Computed values

rev-vdW-DF2 predicts that the reaction AlH* → Al* + H* on Ru(0001) (remark: this method puts whole depositions too far uphill) has a ΔE of reaction with adsorbates at infinite separation of -0.20 eV.

r2SCAN+rVV10//rev-vdW-DF2 predicts that the surface reaction CH$_2$CN(ads) + O(ads) → CHCN(ads) + OH(ads) on Mo(110) (remark: not checked against measurements) has a ΔE of reaction with adsorbates at infinite separation of 0.81 eV.